[a collision-limit estimate on PBE0-D3(BJ)] gas-phase reaction SeH(SMe) → SeH + SMe (remark: not checked against measurements): log10(k∞,max/s⁻¹) at 200 °C = -8.8, log10(k∞,max/s⁻¹) at 300 °C = -4.3, log10(k∞,max/s⁻¹) at 400 °C = -1.2
[HSE06 on r2SCAN geometries] amorphous oxide with a metal composition of In:Ga:Zn = 2:3:1, Ga atom (with a share of the trapped electrons; neighbours O at 1.93, 1.95 and 1.99 Å; nearest metal Zn at 2.51 Å; 1.77 Å from the defect) at an O vacancy holding one H (charge -1; as H on metal; the missing O was bonded to 1 In, 2 Ga and 1 Zn; nearest metals Zn at 1.5 Å, Ga at 1.8 Å, Ga at 2.1 Å, Zn at 2.6 Å and In at 3.6 Å) (remark: such values missed their lab check; a learned potential made the glass; metals trap two of the electrons, and in HSE06 such forms are almost never as stable as charge +1): quadrupole interaction constant C_Q of the ⁷¹Ga nucleus = -28.3 MHz, quadrupole asymmetry parameter η = 0.10
[DD-PBE0 on HSE06 geometries] monoclinic HfO2, oxygen-oxygen pair (O(i)–O(i)), charge -1, spin 1/2, about C1 symmetry, nucleus: O with 3 Hf at 2.03 to 2.11 Å and 1 O at 2.27 Å, 2.27 Å from the atom with the most spin (remark: this charge is never the stable one): isotropic ¹⁷O hyperfine constant A_iso = -2.54 MHz, electron–nuclear dipolar coupling constant T for ¹⁷O (A∥ = A_iso + 2T) = -4.52 MHz, quadrupolar coupling constant χ of oxygen-17 = 2.17 MHz, integrated spin magnetization in the atom's Voronoi volume = 0.023 electrons
[ωB97M-V//r2SCAN+rVV10] H2S adsorption on clean P4_2/mnm TiO2(110), adsorbed without dissociation, 0.87/nm² (remark: not checked against measurements; depends on the slab's thickness): adsorbate binding energy Eb (more negative = stronger binding) = -0.79 eV